Computed values

## Hf2WS2Se4 [P3m1], +1.2% uniaxial strain along [1-100]
rev-vdW-DF2 results
mean transverse strain: -0.283 %

## Ni₈Co₂Mn [C2/m, No. 12]
MEAM (force field) results
shear modulus (Hill average): 83.58 GPa
Young's modulus (Hill average): 218.7 GPa
Poisson's ratio (Hill average): 0.308
longitudinal speed of sound in a polycrystal: 5.879 km/s
transverse speed of sound in a polycrystal: 3.094 km/s
elastic Debye temperature: 461.6 K

## Mn₂Ti₇ [C2/m, No. 12], +1.6% biaxial strain in the (001) plane
SevenNet-l3i5 (machine-learned potential) results
energy relative to the unstrained cell: 3.448 meV/atom
mean in-plane stress, positive in tension: 2.204 GPa

## Ni6TeSe7 [Cm]
rVV10 results
formation energy: -0.19 eV/atom

## C₁₈H₁₀Te₄ [P-1, No. 2]
PET-OMat-S+D3(BJ) (machine-learned potential) results
lowest optical phonon at the zone centre (negative if imaginary): 32.87 cm⁻¹

## Sn₂AlCo₂ [P-3m1, No. 164]
r2SCAN+rVV10 results
formation energy: -0.10 eV/atom

## Nb6AlPb [Pm-3]
r2SCAN+SOC results
volume: 18.3 Å³/atom

## ordered Si₀.₅Sn₀.₅ [P3m1, No. 156]
r2SCANh results
volume: 27.0 Å³/atom